tetragonal VW8In (P4/nmm, tetragonal)
functional: r2SCAN
net moment: 0.0 μB per atom

tetragonal SrHfN2 (P4/nmm, tetragonal)
functional: HSE06
calculated band gap: 2.6 eV

CsIr2B2 (I4/mmm)
functional: r2SCAN
density: 8.65 g/cm³
energy above competing phases: -93 meV/atom
cohesive energy: 5.76 eV/atom
states at Fermi level: 0.26 per eV per atom

triclinic La8ScTi3Ru4O24 (P-1, triclinic), neutral O vacancy, μ_O at the O-rich limit
functional: r2SCAN
defect formation energy: 4.8 eV

monoclinic Cd2GaAlAs2S2 (P2_1, monoclinic)
functional: r2SCAN
energy of formation: -0.7 eV per atom

cubic LaIr4Sb12 (Im-3, cubic)
functional: r2SCAN+rVV10
net moment: 0.0 μB per atom

Ca3B2N4 (Pm-3m), no spin
functional: r2SCAN
volume: 14 Å³ per atom

hexagonal ErIr2Al3 (P6/mmm, hexagonal)
functional: r2SCAN
bulk modulus: 155 GPa